First-principles data

* VSnS₂Se₂ (P3̄m1, trigonal), +1% biaxial strain in the (0001) plane: OFR2 density of states within about 0.2 eV of the Fermi level 0.375 states/eV per atom, spin polarisation near the Fermi level 79.72 %, largest spin moment on one atom 1.337 μB
* MgCu₂S₂ (R3̄m, rhombohedral): DFT-HSE06 volume 16.0 Å³/atom
* SnS₂ (Pnnm, orthorhombic): vdW-DF-C09 (remark: doubtful: it relaxed to a cell whose proportions differ from the given one's by over 8%) volume 24.6 Å³/atom
* Cd₂SiGePAs₃ (P1, triclinic): DFT (LDA) (remark: doubtful: it includes the strain energy of another functional's geometry) formation energy -0.08 eV/atom
* Zr2Co2Ag (Immm), +0.75% biaxial strain in the (001) plane: PET-OMat-S (machine-learned potential) energy relative to the unstrained cell 1.115 meV/atom, mean in-plane stress, positive in tension 1.421 GPa
* LaZn₃Ge (I4mm, tetragonal): PET-OMat-S (machine-learned potential) formation energy -0.49 eV/atom
* AgBS2 (I-42d): LAK volume 16.8 Å³/atom
* InGa₄AlSb₆ (P3m1, trigonal): PET-MAD-S 1.6 (machine-learned potential) shear modulus (Hill average) 27.53 GPa, Young's modulus (Hill average) 69.31 GPa, elastic constant C11 88.71 GPa, elastic constant C12 31.41 GPa, elastic constant C13 21.80 GPa, elastic constant C33 103.5 GPa
* LuTaSe₄ (P2/c, monoclinic): rev-vdW-DF2 volume 24.3 Å³/atom
* Ti2GaGe3 (Amm2), +2.4% biaxial strain in the (001) plane, other dimensions held: r2SCAN+SOC theoretical band gap 0.00 eV
* SrZn₂GaSi (I4mm, tetragonal), +0.8% uniaxial strain along [100]: DFT-r2SCAN lowest optical phonon at the zone centre (negative if imaginary) 80.06 cm⁻¹
* Zr2Ni2Sn (Cmmm), +0.75% biaxial strain in the (010) plane: DFT-PBEsol lowest optical phonon at the zone centre (negative if imaginary) 89.59 cm⁻¹